Task: estimate the GGA-PBEsol result for rhombohedral ordered Zr$_{0.25}$Ti$_{0.75}$S$_{2}$ [R-3m].
Answer: bulk modulus 50 GPa

Q: What does SevenNet-l3i5 (machine-learned potential) give for cubic La$_{6}$Sn$_{2}$ON [Fm-3m]?
A: The bulk modulus is 64 GPa.

Task: estimate the PET-OMAD-S (machine-learned potential) result for hexagonal CsRbS [P6$_{3}$/mmc].
Answer: bulk modulus 19 GPa

Q: What does PET-OMAD-S (machine-learned potential) give for tetragonal Sr$_{2}$ZnGa$_{3}$Al$_{4}$ [P-4m2]?
A: The bulk modulus is 54 GPa.